Calculated properties

| Compound | System | Theory | Remark | log10 k (Eyring, per bond, k in s⁻¹, 80 °C, 1 M etchant) | log10 k (Eyring, per bond, k in s⁻¹, 160 °C, 1 M etchant) |
|---|---|---|---|---|---|
| H₃PO₄-induced B–O bond rupture in aqueous solution for the borosilicate glass model B(OH)₂-OSi(OH)₃ | microsolvated with 1 extra H2O, 1 mol·L⁻¹ etchant, associative (via adduct) | PBE0-D3(BJ)/SMD//B3LYP-D4 | this method missed its lab check; the change with temperature is unreliable | 4.7 | 4.2 |